Task: estimate the r2SCAN result for trigonal ordered Ta0.75Nb0.25V2 (P3m1).
Answer: bulk resistivity times mean free path along the axis where the product is largest 23.2 ×10⁻¹⁶ Ω m²

Task: estimate the r2SCAN result for Mg2In (Pmmn).
Answer: bulk resistivity times mean free path along the axis where the product is largest 17.4 ×10⁻¹⁶ Ω m²

Task: estimate the r2SCAN result for orthorhombic BaRhGe2 (Cmcm).
Answer: bulk resistivity times mean free path along the axis where the product is largest 42.2 ×10⁻¹⁶ Ω m²

Q: What does r2SCAN give for Sc4PtAg3 (P4/mmm)?
A: The bulk resistivity times mean free path along the axis where the product is largest is 11.9 ×10⁻¹⁶ Ω m².